Simulation summary

Q: What does DFT (r2SCAN) give for Ca4PuZr3N8 (R-3m)?
A: The formation energy is -1.7 eV per atom.

Task: estimate the DFT (r2SCAN) result for GaMgAs (Cmcm, no. 63).
Answer: formation energy -0.4 eV per atom